- cubic yttrium sesquioxide, Fe incorporated on the Y sublattice, Y sublattice position coordinated by 6 O atoms, mean separation 2.28 Å, total spin magnetization 5 μB (charge state 0), 4 μB (charge state -1): HISS (remark: such values missed their lab check) E_rel (q = 0, from the q = -1 geometry) 1.36 eV, Huang–Rhys factor in charge state 0, starting from the geometry of charge state -1 24, effective phonon frequency ħΩ for charge state 0 in the 0/-1 configuration coordinate diagram 53 meV, E_rel (q = -1, from the q = 0 geometry) 1.35 eV, Huang–Rhys factor in charge state -1, starting from the geometry of charge state 0 26, effective phonon frequency ħΩ for charge state -1 in the 0/-1 configuration coordinate diagram 47 meV
- amorphous In-Zn oxide (In:Zn = 1:3), Zn atom (neighbours O at 1.93, 1.94 and 1.96 Å; H at 1.68 Å; nearest metal Zn at 2.70 Å; 1.68 Å from the defect) at interstitial H (charge -1; as H on metal; nearest metals Zn at 1.7 Å, In at 1.9 Å, Zn at 2.2 Å, In at 2.5 Å and Zn at 2.9 Å): r2SCAN ΔSCF (remark: not checked against measurements; a learned potential made the glass; usually not the lowest form at this charge; without the cell's charged background, about 0.2 eV higher per unit of positive charge) Zn 2p BE shift vs. mean Zn BE of the defect-free film -0.08 eV
- 4H-carborundum, Y incorporated on the C sublattice, 4H, C k site, +3 charge state, off-center Y, resembling a vacancy–interstitial pair: PBEsol (partly with r2SCAN force constants) + T-matrix (remark: not checked against measurements; the defect's scattering is probably a little low; a charged defect's resonance can depend on the cell's size; from a small supercell, whose images affect the defect strongly; sensitive to a small gap between the defect's levels) lowest frequency of resonant phonon scattering, identified from phase shifts, sharp or broad 3.4 THz
- HfO2/SiO2 on strained Si0.75Ge0.25(001) with the in-plane lattice constant of Si, Si atom (bonded to 2 Si at 2.33 to 2.34 Å, 1 Al at 2.37 Å and 1 Ge at 2.44 Å; bonded to the added Al; 1.7 Å into the Si0.75Ge0.25 from the Si0.75Ge0.25/SiO2 interface at the channel's upper face) at a Si dangling bond (backed by one Ge, one O and one Si) with Al in place of the Si (charge 0; 0.7 Å into the Si0.75Ge0.25 from the Si0.75Ge0.25/SiO2 interface at the channel's upper face) in a stack: HSE06 ΔSCF (remark: atoms' shifts narrowly missed their lab check; one small model of the interface; the alloy is an ordered stand-in; the frozen core made Si's shifts 12% too large in test molecules) Si 2p core-level shift relative to the same atom in the defect-free structure -0.27 eV
- hydroxylated monoclinic HfO2(-111) surface (2.3 terminal OH/nm², 2.3 bridging OH/nm²), C atom (in C12H15HfO; bonded to 3 C and Hf; one of 2 alike) of the adsorbed product of the step O-Hf(MeCp)2(OMe)* + H2O → O-Hf(MeCp)2(OH)* + MeOH (earlier: Hf(MeCp)2Me(OMe) binds at O-H and loses Me as CH4), adsorbate coverage of 0.76 per nm²: PBEsol ΔSCF on r2SCAN+rVV10 geometries (remark: not checked against measurements; the product may have lower forms) core-level C 1s binding-energy shift (relative to C bonded to 3 C and Hf in gaseous Hf(MeCp)2Me(OMe)) -0.17 eV
- gas-phase dissociative ionization e⁻ + Mo(NtBu)(NMe2) → Mo(NtBu) + NMe2⁺ (rearranged) + 2 e⁻: ωB97M-V//ωB97X-D3(BJ) (remark: not checked against measurements; a ground state's spin is unsure) thermochemical threshold at 0 K 9.21 eV
- (0001)-oriented beta-Si3N4 with surface concentrations of 6.0 NH2/nm2 and 6.0 NH/nm2, reaction Al-N-H* + TaCl5 → Al-N-TaCl4* + HCl (next cycle's ligand exchange; following N-H* + AlMe3 → N-AlMe2* + CH4 and then N-AlMe2* + NH3 → N-AlMe(NH2)* + CH4 and then N-AlMe(NH2)* + NH3 → N-Al(NH2)2* + CH4; the grafted Al is bonded to one N and two NH2 of the surface), lateral cell size 1.50 nm²: transition-state theory on rev-vdW-DF2//r2SCAN+rVV10 (remark: r2SCAN+rVV10 missed its lab check on barriers; a higher saddle may lie on the way; other bonds change too; the products lie above the transition state) base-10 log of the elementary-step rate constant, in s⁻¹, from the adsorbed initial state at 100 °C 2.9, base-10 log of the elementary-step rate constant, in s⁻¹, from the adsorbed initial state at 200 °C 5.2, base-10 log of the elementary-step rate constant, in s⁻¹, from the adsorbed initial state at 300 °C 6.7, base-10 log of the elementary-step rate constant, in s⁻¹, from the adsorbed initial state at 400 °C 7.8
- gas-phase formation of Ta(CH3)2BrCl2 and CH4 from Ta(CH3)3Cl2 and HBr by protonolysis: CCSD(T)//ωB97X-D3(BJ) (remark: the same calculation in ωB97M-V missed its lab check on transition metals' reaction enthalpies) molar reaction enthalpy ΔrH at T = 298 K -155.1 kJ mol⁻¹
- CH3* on Rh(211) at a CH3 precoverage of 7.5 nm⁻², lateral cell area: 1.07 nm²: RPBE//rev-vdW-DF2 (remark: the same calculation in rev-vdW-DF2 missed its lab check on clean surfaces) Ead (negative = bound) -0.40 eV, change in adsorption energy relative to the clean surface (positive = weaker binding) 1.49 eV
- tetragonal tungsten silicide (WSi2) (I4/mmm), V_Si–H complex, 1 W and 4 Si around the H atom, energy to form the vacancy counted, H2 gas as the H source, removed Si placed in a pure Si reservoir: PBEsol on rescaled r2SCAN geometries (remark: not checked against measurements; vacancy energies converge slowly with the cell's size in this crystal) heat of solution without zero-point correction 1.80 eV, dissolution energy with r2SCAN zero-point correction 1.82 eV
- orthorhombic palladium monosilicide (PdSi) (Pnma), free-standing [100] NW (diameter 0.73 nm), 16 atoms per unit cell, composition Pd8Si8: r2SCAN meta-GGA (remark: this method missed its lab check on elements' work functions; partly reconstructed from the ideal cut) electron work function 4.62 eV
- cubic diamond (carbon), substitutional Sc atom, μ_tot(q = +1) = 0 μB, μ_tot(q = 0) = 1 μB: DD-r2SCAN (remark: the spin is unsure; may be a broken-symmetry spin state; such values missed their lab check) emission linewidth at 0 K for electron capture by the +1 charge state 0.24 eV, emission FWHM at 0 K for hole capture in charge state 0 0.24 eV
- aq. HO2⁻ oxidation of SiH2(SiH3)-SiH3 (Si-Si bond, Si cluster model), 1 additional explicit water molecule(s), etchant 1 mol/L, stepwise oxidation: ωB97M-V/SMD//B3LYP-D4 (remark: this method missed its lab check; with so few waters the separated reactants lie too high, so the etchant seems too reactive) Gibbs energy change ΔG for forming the prereaction complex from the separated reactants at 25 °C 23.7 kJ mol⁻¹, Gibbs free energy of the first transition state (Si-O bond formation) relative to the separated reactants at 25 °C 26.5 kJ mol⁻¹, ΔG(INT) vs. separated reactants (bond intact, 25 °C) 8.4 kJ mol⁻¹, G(TS2) − G(separated reactants) at 25 °C (TS2: Si–O formation, Si–Si and O–O cleavage) 36.5 kJ mol⁻¹, ΔGPC relative to isolated reactants (T = 25 °C) -498.1 kJ mol⁻¹
- bare Ge(100), with buckled dimers (p(2×2)), band of the Mo-O stretch of O bonded to Ge and Mo (one mode per cell) at the reacting site after the step MoO2Cl2 → MoO2Cl* + Cl*, 1.3 nm² cell: GGA-PBEsol (remark: the product may have lower forms) mean bond length ⟨r⟩ of the stretching bonds 1.834 Å
- amorphous 1:2:1 indium-gallium-zinc oxide, Ga atom (bonded to 4 O; 3.18 Å from the defect) at an O vacancy (charge 0; the missing O was bonded to 2 Ga and 2 Zn; nearest metals Ga at 1.3 Å, Zn at 1.8 Å, Zn at 2.0 Å, Ga at 2.4 Å and Ga at 3.2 Å): LAK on r2SCAN geometries (remark: such values missed their lab check; a learned potential made the glass; includes a lasting rearrangement of the glass) ⁷¹Ga quadrupolar coupling constant C_Q 11.2 MHz
- hexagonal gallium mononitride, complex of Li incorporated on the Ga sublattice and B incorporated on the Ga sublattice, μ_tot(q = -1) = 1 μB, μ_tot(q = -2) = 0 μB: r2SCAN meta-GGA (remark: such energies were too low in their lab check) vertical emission energy for radiative capture of an electron by the defect in charge state -1 0.77 eV, vertical excitation energy from the VBM to the defect level, initial charge state -1 1.60 eV
- free-standing ZrO2 slab (parent phase: monoclinic P21/c, orientation: (111), cation layers: 6), bare slab, 2 La_Zr + 1 V_O per 49 Å² cell, La in the 2nd cation layer: r2SCAN+rVV10 (remark: this method missed its lab check) seg. energy w.r.t. mid-film (negative means favorable) -0.649 eV per La
- reaction Ir(MeCp)(cod)* + O* → Ir(MeCp)* + cyclo[CH(O)CH2CH2CHCHCH2CH2CH]* on Ir(100), cod: 1,5-cyclooctadiene: r2SCAN+rVV10//rev-vdW-DF2 (remark: the same calculation in rev-vdW-DF2 missed its lab check; the path may rise further; only an estimate, as no saddle converged; further bonds break past the saddle) activation energy relative to the separately adsorbed reactants 2.49 eV
- corundum (aluminum(III) oxide), complex of F incorporated on the O sublattice and C incorporated on the O sublattice, most stable configuration of each charge state: DD-r2SCAN (remark: the spin is unsure; its two charges lie on unlike sites or axes; not checked against measurements) ε(0/+) − Ev 4.23 eV, linear pressure coefficient of ε(+1/0) − E_VBM 4 meV/GPa, pressure dependence of the (+1/0) level depth below EC, d(EC − ET)/dP 46 meV/GPa
- monoclinic zirconium(IV) oxide (P21/c), complex of Hf incorporated on the Zr sublattice and Ga incorporated on the Zr sublattice, charge 0, spin 1/2, about C1 symmetry, nucleus: Zr with 7 O at 2.05 to 2.29 Å, 2.29 Å from the atom with the most spin: DD-PBE0 on HSE06 geometries (remark: a lower, rearranged state exists) CQ(⁹¹Zr) -35.1 MHz, Voronoi spin population of the atom -0.012 electrons
- short-circuited NiAl/PbZr0.5Ti0.5O3/NiAl (001) heterostructure with Ni-terminated NiAl and with PbZr0.5Ti0.5O3 in the tetragonal P4mm phase, 17 cation planes thick, ending in PbO, ordered alloy, CsCl-type NiAl strained to fit the film, abrupt single-domain model: RPBE on r2SCAN+rVV10 geometries (remark: the same calculation in HSE06 missed its lab check) conduction-band offset from the electrode Fermi level (P away from the interface) 1.32 eV, Φn (P pointing toward the interface) 0.62 eV, Φp (P pointing away from the interface) 1.17 eV, Φp (P pointing toward the interface) 1.88 eV
- bare Ru(0001), band of the bend of CH bonded to two C and Ru (mixed with the C-C stretch of CH bonded to two C and Ru; the 3rd highest in wavenumber of 7 such; one mode per cell) at the reacting site after the step C5H5* → C5H4* + H* (earlier: Cp is adsorbed alone), 1.0 nm² cell: GGA-PBEsol (remark: not checked against measurements; the product may have lower forms) absolute IR intensity A per cell (E-field perpendicular to the surface) 0.2 km/mol
- amorphous 1:4:1 indium-gallium-zinc oxide, O atom (bonded to 3 Ga; 3.06 Å from the defect) at an O vacancy (charge 0; the missing O was bonded to 3 In and 1 Ga; nearest metals Ga at 1.6 Å, In at 1.8 Å, In at 2.6 Å, In at 2.7 Å and Ga at 3.2 Å): HSE06 on r2SCAN geometries (remark: such values missed their lab check; a learned potential made the glass) ¹⁷O quadrupole coupling constant (C_Q) 5.08 MHz
- cubic boron monoarsenide (BAs) (F-43m), Cd substituting for B at the As core of a 90° Shockley partial, Burgers vector 1/6⟨112⟩, line along ⟨110⟩, glide plane (111), core structure: glide set, with the double-period reconstruction, one defect per 13.5 Å of line: dielectric-dependent r2SCAN hybrid on r2SCAN geometries (remark: the same calculation in r2SCAN missed its lab check in Si; includes the potential of a charged line, which depends on the cell) segregation energy to the dislocation for charge state -1, sign chosen so that positive means attraction 2.51 eV